transition-state theory on r2SCAN+rVV10 gives the reaction [C4H9S]* + HfCpCl3 → Cl* + [C4H9S]Hf(C5H5)Cl2 (HfCpCl3 = trichloro(cyclopentadienyl)hafnium) at a full inhibitor layer of butanethiol (bound by BuSH + OH* → C4H9S* + H2O; 3.3 per nm²), less one molecule per cell, on amorphous HfO2 with 6.7 OH per nm² (1.19 nm² cell, gas at 10 Pa) (remark: not checked against measurements; an unconfirmed saddle; one patch of a glass that a learned potential made; with estimated vibrations) a log10 of the attempt frequency for reaction from the adsorbed state in s⁻¹ at 250 °C of 11.9 and a log10 of the rate constant from the adsorbed state in s⁻¹ at 250 °C of -0.6. transition-state theory on r2SCAN+rVV10 predicts that the reaction Ru(EtCp)(dmpd) → Ru(dmpd)* + EtCp* (Ru(EtCp)(dmpd) = (2,4-dimethylpentadienyl)(ethylcyclopentadienyl)ruthenium) at a full inhibitor layer of 3-hexyne (bound by hexyne → C6H9* + ½ H2; 2.7 per nm²) on clean Cu(111) (1.48 nm² supercell, gas pressure 10 Pa) (remark: not checked against measurements; a surface atom is drawn up, over an unknown barrier; from a constrained structure, not a true saddle; with estimated vibrations) has a log10 of the attempt frequency for reaction from the adsorbed state in s⁻¹ at 250 °C of 13.6 and a log10 of the rate constant from the adsorbed state in s⁻¹ at 250 °C of -20.4. transition-state theory on r2SCAN+rVV10 predicts that the reaction [C4H8O3P]H* + RuO4 → [C4H8O3P]ORuO2(OH)* at a full inhibitor layer of butylphosphonic acid (bound by BuPO3H2 → PC4H10O3* + ½ H2; 5.7 per nm²) on clean Ru(0001) (1.57 nm² supercell, gas pressure 10 Pa) (remark: not checked against measurements; each molecule is taken to wait as the bound ion; the adsorbed precursor is ionized, so this holds only at about one per cell; the reference layer relaxed to a lower form; with estimated vibrations) has a log10 of the attempt frequency for reaction from the adsorbed state in s⁻¹ at 250 °C of 10.9 and a log10 of the rate constant from the adsorbed state in s⁻¹ at 250 °C of -1.4.